Simulation summary

Sr<sub>2</sub>ThZrN<sub>4</sub> in P2/m, no. 10 by r2SCAN shifted to the HSE06 gap -> calculated absorption onset relative to the band gap 0.07 eV, lowest photon energy with direct absorption coefficient α<sub>dir</sub> ≥ 10 μm⁻¹ 2.06 eV, direct optical absorption coefficient α at λ = 589 nm 10 per μm, maximum theoretical PV efficiency for a 0.5-micrometer-thick absorber (direct absorption only) 28.4 %
SnNbO4 in Cm by r2SCAN shifted to the HSE06 gap -> calculated absorption onset relative to the band gap 0.44 eV, lowest photon energy with direct absorption coefficient α<sub>dir</sub> ≥ 10 μm⁻¹ 3.10 eV, direct optical absorption coefficient α at λ = 589 nm 0.00 per μm, maximum theoretical PV efficiency for a 0.5-micrometer-thick absorber (direct absorption only) 11.8 %
KMgInP<sub>2</sub> in C2/m, no. 12 by r2SCAN+rVV10 shifted to the HSE06 gap -> calculated absorption onset relative to the band gap 0.06 eV, lowest photon energy with direct absorption coefficient α<sub>dir</sub> ≥ 10 μm⁻¹ 2.93 eV, direct optical absorption coefficient α at λ = 589 nm 3.5 per μm, maximum theoretical PV efficiency for a 0.5-micrometer-thick absorber (direct absorption only) 24.3 %
Cs3Bi3SnS8 in R-3m by r2SCAN+rVV10 shifted to the HSE06 gap -> calculated absorption onset relative to the band gap 0.72 eV, lowest photon energy with direct absorption coefficient α<sub>dir</sub> ≥ 10 μm⁻¹ 3.26 eV, direct optical absorption coefficient α at λ = 589 nm 0.00 per μm, maximum theoretical PV efficiency for a 0.5-micrometer-thick absorber (direct absorption only) 8.2 %
Na2AcPuSe4 in P2/m by r2SCAN+rVV10 shifted to the HSE06 gap -> calculated absorption onset relative to the band gap 0.30 eV, lowest photon energy with direct absorption coefficient α<sub>dir</sub> ≥ 10 μm⁻¹ 2.63 eV, direct optical absorption coefficient α at λ = 589 nm 0.00 per μm, maximum theoretical PV efficiency for a 0.5-micrometer-thick absorber (direct absorption only) 12.0 %
RbTl2USe4 in P2/m by r2SCAN+rVV10 shifted to the HSE06 gap -> calculated absorption onset relative to the band gap 0.12 eV, lowest photon energy with direct absorption coefficient α<sub>dir</sub> ≥ 10 μm⁻¹ 1.43 eV, direct optical absorption coefficient α at λ = 589 nm 10 per μm, maximum theoretical PV efficiency for a 0.5-micrometer-thick absorber (direct absorption only) 29.0 %
AgPtF<sub>4</sub> in I4/mcm, no. 140 by r2SCAN shifted to the HSE06 gap -> calculated absorption onset relative to the band gap 0.09 eV, lowest photon energy with direct absorption coefficient α<sub>dir</sub> ≥ 10 μm⁻¹ 1.79 eV, direct optical absorption coefficient α at λ = 589 nm 67 per μm, maximum theoretical PV efficiency for a 0.5-micrometer-thick absorber (direct absorption only) 28.0 %
PbYCuSe<sub>2</sub>S in Cmcm, no. 63 by r2SCAN shifted to the HSE06 gap -> calculated absorption onset relative to the band gap 0.18 eV, lowest photon energy with direct absorption coefficient α<sub>dir</sub> ≥ 10 μm⁻¹ 2.96 eV, direct optical absorption coefficient α at λ = 589 nm 0.00 per μm, maximum theoretical PV efficiency for a 0.5-micrometer-thick absorber (direct absorption only) 11.0 %
BaV4O8 in C2/m by r2SCAN+U shifted to the HSE06 gap -> calculated absorption onset relative to the band gap 0.00 eV, lowest photon energy with direct absorption coefficient α<sub>dir</sub> ≥ 10 μm⁻¹ 1.85 eV, direct optical absorption coefficient α at λ = 589 nm 16 per μm, maximum theoretical PV efficiency for a 0.5-micrometer-thick absorber (direct absorption only) 29.0 %
BiCoPa2O8 in I-4 by r2SCAN+U shifted to the HSE06 gap -> calculated absorption onset relative to the band gap 0.02 eV, lowest photon energy with direct absorption coefficient α<sub>dir</sub> ≥ 10 μm⁻¹ 3.06 eV, direct optical absorption coefficient α at λ = 589 nm 0.78 per μm, maximum theoretical PV efficiency for a 0.5-micrometer-thick absorber (direct absorption only) 17.8 %
Na<sub>3</sub>TlAs<sub>2</sub> in Ibam, no. 72 by r2SCAN+rVV10 shifted to the HSE06 gap -> calculated absorption onset relative to the band gap 0.22 eV, lowest photon energy with direct absorption coefficient α<sub>dir</sub> ≥ 10 μm⁻¹ 2.19 eV, direct optical absorption coefficient α at λ = 589 nm 3.8 per μm, maximum theoretical PV efficiency for a 0.5-micrometer-thick absorber (direct absorption only) 25.1 %
Li4Tb3DyTe8 in R-3m by r2SCAN+rVV10 shifted to the HSE06 gap (remark: 4f levels left out) -> calculated absorption onset relative to the band gap 1.26 eV, lowest photon energy with direct absorption coefficient α<sub>dir</sub> ≥ 10 μm⁻¹ 2.82 eV, direct optical absorption coefficient α at λ = 589 nm 0.00 per μm, maximum theoretical PV efficiency for a 0.5-micrometer-thick absorber (direct absorption only) 3.8 %
Cd2P3Cl in C2/c by r2SCAN shifted to the HSE06 gap -> calculated absorption onset relative to the band gap 0.63 eV, lowest photon energy with direct absorption coefficient α<sub>dir</sub> ≥ 10 μm⁻¹ 2.99 eV, direct optical absorption coefficient α at λ = 589 nm 0.00 per μm, maximum theoretical PV efficiency for a 0.5-micrometer-thick absorber (direct absorption only) 9.1 %
NiTaO(PO4)2 in Pnma by r2SCAN+U shifted to the HSE06 gap -> calculated absorption onset relative to the band gap 0.00 eV, lowest photon energy with direct absorption coefficient α<sub>dir</sub> ≥ 10 μm⁻¹ 2.43 eV, direct optical absorption coefficient α at λ = 589 nm 9.1 per μm, maximum theoretical PV efficiency for a 0.5-micrometer-thick absorber (direct absorption only) 29.7 %
Sr<sub>3</sub>In<sub>2</sub>As<sub>4</sub> in C2/c, no. 15 by r2SCAN+rVV10 shifted to the HSE06 gap -> calculated absorption onset relative to the band gap 0.21 eV, lowest photon energy with direct absorption coefficient α<sub>dir</sub> ≥ 10 μm⁻¹ 2.34 eV, direct optical absorption coefficient α at λ = 589 nm 5.1 per μm, maximum theoretical PV efficiency for a 0.5-micrometer-thick absorber (direct absorption only) 26.8 %
CoPSe in Pbca, no. 61 by r2SCAN shifted to the HSE06 gap -> calculated absorption onset relative to the band gap 0.44 eV, lowest photon energy with direct absorption coefficient α<sub>dir</sub> ≥ 10 μm⁻¹ 2.17 eV, direct optical absorption coefficient α at λ = 589 nm 5.3 per μm, maximum theoretical PV efficiency for a 0.5-micrometer-thick absorber (direct absorption only) 19.0 %
Mg<sub>3</sub>AlSb<sub>3</sub> in Pnma, no. 62 by r2SCAN shifted to the HSE06 gap + SOC -> calculated absorption onset relative to the band gap 0.98 eV, lowest photon energy with direct absorption coefficient α<sub>dir</sub> ≥ 10 μm⁻¹ 1.56 eV, direct optical absorption coefficient α at λ = 589 nm 28 per μm, maximum theoretical PV efficiency for a 0.5-micrometer-thick absorber (direct absorption only) 0.7 %
Sn<sub>2</sub>TeSe<sub>6</sub> in C2/m, no. 12 by r2SCAN+rVV10 shifted to the HSE06 gap -> calculated absorption onset relative to the band gap 0.78 eV, lowest photon energy with direct absorption coefficient α<sub>dir</sub> ≥ 10 μm⁻¹ 1.71 eV, direct optical absorption coefficient α at λ = 589 nm 31 per μm, maximum theoretical PV efficiency for a 0.5-micrometer-thick absorber (direct absorption only) 9.4 %
TmPS in Pnma by r2SCAN shifted to the HSE06 gap (remark: 4f levels left out) -> calculated absorption onset relative to the band gap 0.01 eV, lowest photon energy with direct absorption coefficient α<sub>dir</sub> ≥ 10 μm⁻¹ 2.21 eV, direct optical absorption coefficient α at λ = 589 nm 6.8 per μm, maximum theoretical PV efficiency for a 0.5-micrometer-thick absorber (direct absorption only) 14.1 %
Cs<sub>3</sub>Sb<sub>2</sub>I<sub>9</sub> in P-3m1, no. 164 by r2SCAN+rVV10 shifted to the HSE06 gap -> calculated absorption onset relative to the band gap 0.09 eV, lowest photon energy with direct absorption coefficient α<sub>dir</sub> ≥ 10 μm⁻¹ 2.21 eV, direct optical absorption coefficient α at λ = 589 nm 2.1 per μm, maximum theoretical PV efficiency for a 0.5-micrometer-thick absorber (direct absorption only) 22.6 %
SnGe<sub>3</sub>Se<sub>4</sub> in Pmn2<sub>1</sub>, no. 31 by r2SCAN+rVV10 shifted to the HSE06 gap -> calculated absorption onset relative to the band gap 0.95 eV, lowest photon energy with direct absorption coefficient α<sub>dir</sub> ≥ 10 μm⁻¹ 2.49 eV, direct optical absorption coefficient α at λ = 589 nm 2.2 per μm, maximum theoretical PV efficiency for a 0.5-micrometer-thick absorber (direct absorption only) 9.6 %
Tl3BS4 in C2 by r2SCAN shifted to the HSE06 gap + SOC -> calculated absorption onset relative to the band gap 0.25 eV, lowest photon energy with direct absorption coefficient α<sub>dir</sub> ≥ 10 μm⁻¹ 2.20 eV, direct optical absorption coefficient α at λ = 589 nm 5.2 per μm, maximum theoretical PV efficiency for a 0.5-micrometer-thick absorber (direct absorption only) 18.9 %
Rb2Pu3AsO12 in P1 by r2SCAN shifted to the HSE06 gap -> calculated absorption onset relative to the band gap 0.23 eV, lowest photon energy with direct absorption coefficient α<sub>dir</sub> ≥ 10 μm⁻¹ 3.28 eV, direct optical absorption coefficient α at λ = 589 nm 0.00 per μm, maximum theoretical PV efficiency for a 0.5-micrometer-thick absorber (direct absorption only) 16.0 %
Tl<sub>2</sub>NbSCl<sub>5</sub> in I4mm, no. 107 by r2SCAN+rVV10 shifted to the HSE06 gap -> calculated absorption onset relative to the band gap 0.76 eV, lowest photon energy with direct absorption coefficient α<sub>dir</sub> ≥ 10 μm⁻¹ 3.48 eV, direct optical absorption coefficient α at λ = 589 nm 0.00 per μm, maximum theoretical PV efficiency for a 0.5-micrometer-thick absorber (direct absorption only) 2.1 %
Ca3EuN2I2 in Pm by r2SCAN shifted to the HSE06 gap -> calculated absorption onset relative to the band gap 0.04 eV, lowest photon energy with direct absorption coefficient α<sub>dir</sub> ≥ 10 μm⁻¹ 2.12 eV, direct optical absorption coefficient α at λ = 589 nm 9.8 per μm, maximum theoretical PV efficiency for a 0.5-micrometer-thick absorber (direct absorption only) 27.7 %
GaIrS<sub>3</sub> in P2<sub>1</sub>/m, no. 11 by r2SCAN+rVV10 shifted to the HSE06 gap -> calculated absorption onset relative to the band gap 0.35 eV, lowest photon energy with direct absorption coefficient α<sub>dir</sub> ≥ 10 μm⁻¹ 2.85 eV, direct optical absorption coefficient α at λ = 589 nm 0.00 per μm, maximum theoretical PV efficiency for a 0.5-micrometer-thick absorber (direct absorption only) 13.6 %
K2CdSbH in P21/m by r2SCAN+rVV10 shifted to the HSE06 gap -> calculated absorption onset relative to the band gap 0.23 eV, lowest photon energy with direct absorption coefficient α<sub>dir</sub> ≥ 10 μm⁻¹ 2.43 eV, direct optical absorption coefficient α at λ = 589 nm 2.3 per μm, maximum theoretical PV efficiency for a 0.5-micrometer-thick absorber (direct absorption only) 24.3 %
Y2GeAt2 in R-3m by r2SCAN+rVV10 shifted to the HSE06 gap -> calculated absorption onset relative to the band gap 0.49 eV, lowest photon energy with direct absorption coefficient α<sub>dir</sub> ≥ 10 μm⁻¹ 1.10 eV, direct optical absorption coefficient α at λ = 589 nm 34 per μm, maximum theoretical PV efficiency for a 0.5-micrometer-thick absorber (direct absorption only) 12.0 %
UOBr<sub>4</sub> in I4/m, no. 87 by r2SCAN+rVV10 shifted to the HSE06 gap -> calculated absorption onset relative to the band gap 0.30 eV, lowest photon energy with direct absorption coefficient α<sub>dir</sub> ≥ 10 μm⁻¹ 2.86 eV, direct optical absorption coefficient α at λ = 589 nm 0.00 per μm, maximum theoretical PV efficiency for a 0.5-micrometer-thick absorber (direct absorption only) 9.7 %
Cs<sub>2</sub>MoBr<sub>4</sub>Cl<sub>2</sub> in C2/m, no. 12 by r2SCAN+U+rVV10 shifted to the HSE06 gap -> calculated absorption onset relative to the band gap 0.13 eV, lowest photon energy with direct absorption coefficient α<sub>dir</sub> ≥ 10 μm⁻¹ 3.88 eV, direct optical absorption coefficient α at λ = 589 nm 4.8 per μm, maximum theoretical PV efficiency for a 0.5-micrometer-thick absorber (direct absorption only) 27.9 %
NbS<sub>2</sub>I<sub>2</sub> in P-1, no. 2 by r2SCAN+rVV10 shifted to the HSE06 gap -> calculated absorption onset relative to the band gap 0.32 eV, lowest photon energy with direct absorption coefficient α<sub>dir</sub> ≥ 10 μm⁻¹ 3.19 eV, direct optical absorption coefficient α at λ = 589 nm 0.00 per μm, maximum theoretical PV efficiency for a 0.5-micrometer-thick absorber (direct absorption only) 11.3 %
Na<sub>3</sub>TcBr<sub>7</sub> in Cm, no. 8 by r2SCAN+rVV10 shifted to the HSE06 gap -> calculated absorption onset relative to the band gap 0.05 eV, lowest photon energy with direct absorption coefficient α<sub>dir</sub> ≥ 10 μm⁻¹ 2.45 eV, direct optical absorption coefficient α at λ = 589 nm 0.00 per μm, maximum theoretical PV efficiency for a 0.5-micrometer-thick absorber (direct absorption only) 13.3 %